First-principles data

We ran r²SCAN on monoclinic potassium bismuth cadmium oxide K3BiCd2O6 in C2/m and found that its energy above hull is 0.0 meV/atom, its cohesive energy is 3.43 eV/atom, its density is 5.87 g/cm³ and its formation energy with spin-orbit coupling is -1.388 eV/atom.
When Li4BeN2 in R-3m is calculated with r²SCAN, the field gradient Vzz (Be) is -1.73 ×10²¹ V/m², the field gradient's asymmetry (Be) is 0.00, the quadrupole coupling size (Be) is 2.22 MHz, the highest NQR line (Be) is 1.11 MHz, the field gradient Vzz (N) is -0.98 ×10²¹ V/m² and the field gradient's asymmetry (N) is 0.00.
We ran r²SCAN on orthorhombic Ca-Rh-Zn compound CaRhZn in Imma and found that its states at the Fermi level per eV per atom of its element (Ca 3d) is 0.31, its states at the Fermi level per eV per atom of its element (Rh 4d) is 0.47 and its states at the Fermi level per eV per atom of its element (Zn 3d) is 0.012.
When rhombohedral CaB9N in R-3m is calculated with r²SCAN, the mean Bader basin volume (Ca) is 11.3 Å³, the mean Bader basin volume (B) is 7.4 Å³ and the mean Bader basin volume (N) is 12.5 Å³.